Calculated properties

| Compound | Symmetry | Case | Method | Remark | Change in volume [%] |
|---|---|---|---|---|---|
| brucite MgH2O2 | P-3m1 | at 1.5 GPa | r2SCAN+D3(BJ) | - | -2.296 |
| AlB2-type NbB2 | P6/mmm | at 6 GPa | PBEsol | - | -1.894 |
| LiZnPS4 | I-4 | at 3 GPa | PBEsol | - | -7.705 |
| dibarium nitride | R-3m | P = 1 GPa | r2SCAN | - | -4.492 |
| sodium hexafluoroantimonate | Fm-3m | P = 1.5 GPa | r2SCAN | doubtful | -4.369 |
| alpha-boron | - | P = 5 GPa | PBEsol | - | -2.161 |
| rosiaite-type lead metaantimonate | - | P = 12 GPa | PBEsol | - | -10.11 |
| hcp yttrium | P6$_3$/mmc | P = 4.5 GPa | PBEsol | - | -9.107 |
| akimotoite (MgSiO3) | R-3 | at 3 GPa | PBEsol | - | -1.442 |
| δ-Al$_3$Ni$_2$ | - | P = 4 GPa | PBEsol | - | -2.615 |
| AlB2-type tantalum diboride | P6/mmm | P = 4 GPa | PBEsol | - | -1.221 |
| α-KHF2 | I4/mcm | at 4 GPa | PBEsol | - | -9.899 |
| chalcopyrite-type LiPN$_2$ | - | P = 15 GPa | PBEsol | - | -8.598 |
| hcp Cd | P63/mmc | at 1 GPa | PBEsol | - | -1.533 |
| α-alane (aluminum hydride) | - | P = 6 GPa | PBEsol | - | -11.44 |
| AlB2-type zirconium diboride | - | P = 2.5 GPa | PBEsol | - | -0.974 |
| theta-tantalum nitride | - | P = 6 GPa | r2SCAN | - | -1.600 |
| Ca2N | R-3m | at 1 GPa | PBEsol | - | -2.749 |
| nickeline (nickel arsenide) | - | P = 4 GPa | PBEsol | - | -2.406 |
| stishovite (silica) | P4$_2$/mnm | P = 7.5 GPa | PBEsol | - | -2.412 |
| Al$_2$AsSb | P-4m2 | P = 4 GPa | PBEsol | - | -5.573 |
| cristobalite-type boron arsenate | I-4 | P = 9 GPa | r2SCAN | - | -12.48 |
| gray antimony (Sb) | - | P = 2 GPa | PBEsol | - | -3.948 |
| defect chalcopyrite CdGa2S4 | I-4 | at 1.5 GPa | PBEsol | - | -3.325 |
| Ruddlesden-Popper strontium orthotitanate | I4/mmm | P = 4 GPa | PBEsol | - | -2.668 |
| B2AsSb | P-4m2 | at 8 GPa | PBEsol | - | -5.709 |
| calcite calcium carbonate | R-3c | P = 10 GPa | r2SCAN | - | -9.703 |
| shandite Ni$_3$Sn$_2$S$_2$ | - | P = 5 GPa | PBEsol | - | -4.906 |
| alpha-Ti | P63/mmc | at 5 GPa | PBEsol | - | -3.846 |
| NaNCO | R3m | at 7.5 GPa | r2SCAN | - | -15.82 |
| rhombohedral germanium telluride | - | P = 1 GPa | r2SCAN | - | -2.974 |
| wurtzite AlN | P63mc | at 6 GPa | PBEsol | - | -2.780 |